Simulation summary

Task: estimate the r²SCAN+rVV10 result for polar orthorhombic (Pca21) Hf0.5Zr0.5O2 with Ba on 6.25% of the cation sites and compensating vacancies on 3.12% of the O sites ((111) film at +2% biaxial strain, one quasi-random Hf15Zr15Ba2O62 cell) (remark: the polar phase is strongly distorted).
Answer: mean Born effective charge of Ba 2.82 e, mean Born effective charge of Hf 5.21 e, mean Born effective charge of Zr 5.29 e and mean Born effective charge of O -2.63 e

Task: estimate the r²SCAN+rVV10 result for AlN (wurtzite), Lu content 16.7% of cation sites (stress-free, one quasi-random Al40Lu8N48 cell, single domain) (remark: this method missed its lab check).
Answer: piezoelectric constant d33 9.7 pm/V, piezoelectric constant d31 -4.0 pm/V, piezoelectric constant d15 -3.1 pm/V and piezoelectric constant d33,f of a clamped film (along c) 6.37 pm/V

Task: estimate the transition-state theory on optB88-vdW//r²SCAN+rVV10 (no better than guessing on published processes) result for the initial uptake of tetrakis(dimethylamido)hafnium with no inhibitor on bare W(110) versus amorphous Si3N4 with 4.3 NH2 and 4.3 NH per nm² (precursor at 10 Pa) (remark: r2SCAN+rVV10 missed its lab check on sticking probabilities; first steps on ideal surfaces, not a film's selectivity; one patch of a glass that a learned potential made; the slab has a lower form; this approach missed its lab check on selectivity; uptake on W(110) may be too high).
Answer: log10 of the uptake rate on W(110) over that on Si3N4 (150 °C) 0.3, log10 of the uptake rate on W(110) over that on Si3N4 (250 °C) 1.9 and log10 of the uptake rate on W(110) over that on Si3N4 (350 °C) 3.3

Task: estimate the B3LYP-D4/C-PCM result for water-induced Si–Si bond scission in the SiH2(OH)-SiF3 cluster model of silicon in aqueous solution (3 further explicit waters, in pure water, associative path) (remark: this method missed its lab check).
Answer: Gibbs energy rise at 25 °C (between the two points that set ωB97M-V's barrier) 50.2 kJ/mol

Task: estimate the scalar-relativistic ωB97M-V result for an isolated neutral Si–Sr atom pair (lowest electronic state found, relative to the separate atoms) (remark: not checked against measurements).
Answer: interaction energy (0.2 Å apart) 9968.1 eV, interaction energy (0.25 Å apart) 6154.8 eV, interaction energy (0.3 Å apart) 4006.6 eV, interaction energy (0.35 Å apart) 2748.3 eV, interaction energy (0.4 Å apart) 1974.6 eV and interaction energy (0.45 Å apart) 1464.5 eV

Task: estimate the PBEsol ΔSCF on r²SCAN+rVV10 geometries result for a W atom (bonded to 5 Cl, and to 3 Ru of the surface) of intact adsorbed WCl5 on bare Ru(0001) (coverage 0.99 per nm²) (remark: not checked against measurements; at best metastable, as a reacted form is lower; about the mean of a spin-split line; less sure for a transition metal in a compound).
Answer: core-level W 4f7/2 binding-energy shift (relative to W bonded to 6 F in gaseous WF6, after adding the adsorbate-free surface's work function) -8.01 eV

Task: estimate the B3LYP-D4/C-PCM result for the aqueous cleavage of the Si-O bond of Si(CH3)3-OSi(OH)3 (a cluster model of a silylated oxide or low-k film) by water (helped by F⁻) (3 further explicit waters, etchant at 1 mol/L, direct path with no adduct) (remark: this method missed its lab check).
Answer: Gibbs energy rise at 25 °C (between the two points that set ωB97M-V's barrier) 118.7 kJ/mol

Q: What does rev-vdW-DF2 give for a 4-atom Au cluster on α-cristobalite SiO2(101) with 4.9 single silanols per nm² (unreacted with the surface) (remark: the same calculation in r2SCAN+rVV10 missed its lab check; may include a change of the surface itself)?
A: The energy of the heaped or upright form less the flat-lying form is -0.22 eV.

Q: What does r²SCAN on r²SCAN+rVV10 geometries give for a Pca2_1 ZrO2 (011) slab in vacuum (8 cation layers) (polar axis c, with 4 H2O taken up on each face per 38 Å² cell) (remark: the same calculation in r2SCAN+rVV10 missed its lab check; includes the effect of the field from its faces' net charge; rough, as the bare film leaves this phase)?
A: The energy change from the bare film (per H2O taken up, negative if favorable) is -0.967 eV.

Task: estimate the rev-vdW-DF2 result for the surface reaction Mo(N(CH3)2)(NH)(ads) → Mo(NH)(ads) + N(CH3)2(ads) on Mo/N-terminated β-Mo2N(001).
Answer: Mo-N distance in the transition state (breaking bond) 2.98 Å, magnitude of the transition state's imaginary frequency (rigid slab) 201 cm-1, net Bader charge on the adsorbate in the transition state -0.79 e and zero-point correction to the forward barrier -0.05 eV

Task: estimate the ωB97M-V//ωB97X-D3(BJ) result for the gas-phase dissociative electron attachment e⁻ + C6H5I → Ph⁻ + I (parent molecule: iodobenzene) (remark: not checked against measurements).
Answer: thermochemical threshold energy at 0 K 1.70 eV

Task: estimate the CCSD(T)//ωB97X-D3(BJ) result for the gas-phase ion-pair formation e⁻ + In(NMe2) → In⁺ + NMe2⁻ + e⁻ (remark: not checked against measurements).
Answer: thermochemical threshold energy at 0 K 7.77 eV

Task: estimate the GGA-PBEsol result for polar o-ZrO2 with 6.25% of the cations replaced by Pr and 1.56% of the O sites left vacant as compensation (stress-free, one quasi-random Zr30Pr2O63 cell, single domain, axis 1 the long one and 3 along the polarization as counted from fluorite) (remark: not checked against measurements).
Answer: piezoelectric constant d33 -3.0 pm/V, piezoelectric constant d31 -1.9 pm/V, piezoelectric constant d32 -3.4 pm/V, piezoelectric constant d15 -3.5 pm/V, piezoelectric constant d24 9.8 pm/V and piezoelectric constant d33,f of a clamped film (along c) -4.81 pm/V

Task: estimate the r²SCAN on r²SCAN+rVV10 geometries result for a freestanding HfO2 membrane with (111) faces and 5 cation layers, derived from the monoclinic P21/c polymorph (1×2 cell, bare) (remark: not checked against measurements).
Answer: surface energy (mean of both faces) 1.49 J/m2, energy relative to the bulk monoclinic (P21/c) phase 450.8 meV per cation and magnitude of the difference between its faces' vacuum levels 0.00 eV

Task: estimate the r²SCAN result for a Zn atom (bonded to 5 O; 3.38 Å from the defect) at interstitial H (charge +1; as a hydroxyl; nearest metals Ga at 2.3 Å, Zn at 2.4 Å, Ga at 2.5 Å, Ga at 2.9 Å and In at 3.3 Å) in a-InGaZnO (In:Ga:Zn = 2:1:2) (remark: such values missed their lab check; a learned potential made the glass; includes a lasting rearrangement of the glass).
Answer: quadrupole coupling C_Q of ⁶⁷Zn -19.0 MHz and field-gradient asymmetry η 0.82

Q: What does scalar-relativistic LDA give for an isolated neutral Ti–Au atom pair (lowest electronic state found, head-on collision, by centre-of-mass energy) (remark: not checked against measurements)?
A: The distance of closest approach (at 1000 eV) is 0.640 Å and the distance of closest approach (at 3000 eV) is 0.4563 Å.

Task: estimate the r²SCAN with HSE06 band edges result for Ta at an interstitial site (Ta_i) in rhombohedral yttrium oxyfluoride (in the growth that favours it most, with chemical potentials relative to the elements of 0 eV for Ta) (remark: a lower state may be missing; an unsure finite-size correction; not checked against measurements).
Answer: formation energy with Fermi level at valence band top (charge +5) -10.57 eV, formation energy with Fermi level at valence band top (charge +4) -8.01 eV, formation energy with Fermi level at valence band top (charge +3) -5.79 eV and formation energy with Fermi level in mid gap 4.17 eV

Task: estimate the rev-vdW-DF2 result for a supported Rh_2 cluster on hydroxylated α-Al2O3(0001) at a bridging-OH density of 15.3 nm⁻² (unreacted with the surface) (remark: the same calculation in r2SCAN+rVV10 missed its lab check).
Answer: energy of the heaped or upright form less the flat-lying form -0.28 eV

Q: What does HSE06 (partly with r²SCAN force constants) + T-matrix and Boltzmann transport give for a Sn dopant on an As site (Sn_As) in cubic boron arsenide (charge -1, no free-carrier scattering, 1e20 defects/cm³) (remark: the same calculation in r2SCAN missed its lab check on dopants that give free carriers)?
A: The lattice thermal conductivity at 300 K (free paths limited by boundaries to 20 nm) is 20.3 W/(m K), the lattice thermal conductivity at 300 K (free paths limited by boundaries to 100 nm) is 58.2 W/(m K) and the lattice thermal conductivity at 300 K (free paths limited by boundaries to 1000 nm) is 122 W/(m K).

Task: estimate the transition-state theory on optB88-vdW//r²SCAN+rVV10 (no better than guessing on published processes) result for the initial uptake of tetrakis(dimethylamido)zirconium after the inhibitor bis(dimethylamino)dimethylsilane (100 Pa; a full layer wherever it stays) on uncovered Cu(111) compared with hydroxyl-covered monoclinic ZrO2(-111), bridging OH density 4.5 nm⁻² (precursor at 10 Pa) (remark: r2SCAN+rVV10 missed its lab check on sticking probabilities; first steps on ideal surfaces, not a film's selectivity; this approach missed its lab check on selectivity; uptake on Cu(111) may be too high; uptake on ZrO2 may be too low).
Answer: log10 of the uptake rate on Cu(111) over that on ZrO2 (150 °C) 51.3 and log10 of the uptake rate on Cu(111) over that on ZrO2 (250 °C) 43.8

Q: What does HSE06 give for Mg-Si co-doped wurtzite GaN with 25% Mg and 25% Si on the cation sites (stress-free, one quasi-random Ga24Mg12Si12N48 cell) (remark: not checked against measurements)?
A: The lattice constant a is 3.165 Å and the lattice constant c is 5.089 Å.

Q: What does r²SCAN-D4//PBE0-D3(BJ) give for the gas-phase reaction Cu(EtCp)2 → Cu(EtCp) + EtCp (remark: not checked against measurements; the functionals disagree widely)?
A: The bond dissociation enthalpy at 298 K is 250.6 kJ/mol.

Task: estimate the optB88-vdW//rev-vdW-DF2 result for SiH3N(CH3)2* → N(CH3)2* + SiH3* on Si-terminated tetragonal WSi2(112) (remark: not checked against measurements).
Answer: reaction energy (each species adsorbed separately) -0.61 eV

Task: estimate the rev-vdW-DF2 result for the reaction SiH* → H* + Si* on Mo/Si-terminated tetragonal MoSi2(110).
Answer: Si-H distance in the transition state (breaking bond) 2.08 Å, magnitude of the transition state's imaginary frequency (rigid slab) 191 cm-1, net Bader charge on the adsorbate in the transition state -0.08 e and zero-point correction to the forward barrier -0.06 eV